Crystal & Case & Theory & Remark & Result \\
\hline
SiCl2OCH3* decomposition to CH3O* and SiCl2* over the Si-terminated (210) facet of HfSi (lattice parameters ordered b < c < a) & - & r²SCAN+rVV10//rev-vdW-DF2 & not checked against measurements & reaction energy (each species adsorbed separately) 0.27 eV \\
EtOH adsorbed on Si(100)-(2×1), with one Br on each dimer atom & molecular adsorption, coverage 0.85 nm⁻² & r²SCAN+rVV10 & - & deformation energy of the surface 0.00 eV; deformation energy of the adsorbate 0.00 eV; interaction energy of the deformed adsorbate and surface -0.31 eV; nonlocal dispersion term of the adsorption energy -0.16 eV \\